Computed values

Within r2SCAN, the (10-11) surface of TiNbC (P3m1) is found to have a surface energy of 2.13 J/m2.

Within r²SCAN+U, a (011)-oriented surface of La3LiMnO7 (P2_1/m, no. 11) is found to have a surface energy of 1.04 J/m2.

A (120)-oriented surface of AsCa2InN4 (Pmn2_1, no. 31) was studied in r2SCAN (remark: perhaps lowered by a distortion), where its surface energy equals 0.98 J/m2.

The (113) surface of Ga2GeSe (P-4m2) was studied in r²SCAN+rVV10, where its surface energy equals 0.81 J/m2.

A (001)-oriented surface of tetragonal As2BaNi2 (I4/mmm, no. 139) (without spin polarization) was studied in r2SCAN, where its surface energy equals 0.73 J/m2.

Within r2SCAN, a (001)-oriented surface of O16SiTi7 (Pc, no. 7) is found to have a surface energy of 1.13 J/m2.

The (112) surface of Hg2CdSe2S (Cm) was studied in r²SCAN+rVV10, where its surface energy equals 0.38 J/m2.

Within r²SCAN+rVV10, a (111)-oriented surface of Eu (Cmme, no. 67) is found to have a surface energy of 0.63 J/m2.

Within r2SCAN, a (112)-oriented surface of As2Ca4Se (I-42d, no. 122) (remark: may be polar) is found to have a surface energy of 0.76 J/m2.

A (011)-oriented surface of GaHf3N (Cmcm, no. 63) was studied in r2SCAN, where its surface energy equals 2.13 J/m2.

A (11-22)-oriented surface of Pb3SnZr5 (P6_3/mcm, no. 193) was studied in r2SCAN, where its surface energy equals 1.26 J/m2.

Within r2SCAN, a (001)-oriented surface of Lu4O12Ti3 (P-1, no. 2) is found to have a surface energy of 1.03 J/m2.

A (001)-oriented surface of C14I3InO14Re4 (P-1, no. 2) was studied in r²SCAN+rVV10 (remark: perhaps lowered by a distortion), where its surface energy equals 0.06 J/m2.

Within r2SCAN, a (111)-oriented surface of Si2WZr2 (P4/mbm, no. 127) is found to have a surface energy of 2.33 J/m2.

Within r2SCAN, a (20-1)-oriented surface of Ca8O16PbZn7 (Cm, no. 8) is found to have a surface energy of 0.84 J/m2.

Within r2SCAN, a (041)-oriented surface of GeMn2Ni5 (Pbam, no. 55) is found to have a surface energy of 1.84 J/m2.

A (110)-oriented surface of GeTi (P2_13, no. 198) was studied in r2SCAN, where its surface energy equals 1.17 J/m2.

Within r2SCAN, the (001) surface of NaLa2Rh3PdGe3 (P-4m2) is found to have a surface energy of 0.76 J/m2.

Within r2SCAN, a (100)-oriented surface of C3NTa4 (Pm-3m, no. 221) is found to have a surface energy of 1.57 J/m2.

A (212)-oriented surface of SbScZr2 (P4_2/mmc, no. 131) was studied in PBEsol, where its surface energy equals 1.41 J/m2.

Within r²SCAN+rVV10, a (10-10)-oriented surface of ordered HgSe0.2S0.8 (P3m1, no. 156) is found to have a surface energy of 0.31 J/m2.

A (10-14)-oriented surface of beta-B2Mo was studied in r²SCAN+rVV10, where its surface energy equals 2.73 J/m2.

A (104)-oriented surface of Mg2SnZr (P4/nmm, no. 129) was studied in r2SCAN, where its surface energy equals 0.77 J/m2.

A (01-11)-oriented surface of NbNi15Si24 (P3m1, no. 156) (without spin polarization) was studied in r2SCAN, where its surface energy equals 1.57 J/m2.

Within r2SCAN, a (101)-oriented surface of BeGa2S4 (I-4, no. 82) (remark: may be polar) is found to have a surface energy of 0.60 J/m2.

Within r2SCAN, a (101)-oriented surface of Ba5O2P2 (Ima2, no. 46) is found to have a surface energy of 0.57 J/m2.

The (201) surface of Sr8Ga7 (P213) was studied in r2SCAN, where its surface energy equals 0.65 J/m2.

Within r2SCAN, a (131)-oriented surface of NSiTi3 (Cmcm, no. 63) is found to have a surface energy of 2.27 J/m2.

Within r2SCAN, a (041)-oriented surface of AgF5Mg2 (Cmcm, no. 63) is found to have a surface energy of 0.55 J/m2.

Within r2SCAN, a (331)-oriented surface of half-Heusler BiCoZr (without spin polarization) (remark: may be polar) is found to have a surface energy of 1.74 J/m2.

Within r2SCAN, a (01-15)-oriented surface of Co3Os4 (R-3m, no. 166) is found to have a surface energy of 2.56 J/m2.

Within r2SCAN, a (110)-oriented surface of MgPt2Ti (P4/mmm, no. 123) is found to have a surface energy of 1.85 J/m2.